According to PBEsol, rhombohedral Fe2BiTiO6 (space group R3) (remark: not the ground state) has a density of states within about 0.2 eV of the Fermi level of 0.571 states/eV per atom, a spin polarisation near the Fermi level of -99.13 % and a largest spin moment on one atom of 3.498 μB.
According to PBE, rhombohedral NbTiH4 (space group R-3m) has a density of states within about 0.2 eV of the Fermi level of 0.381 states/eV per atom.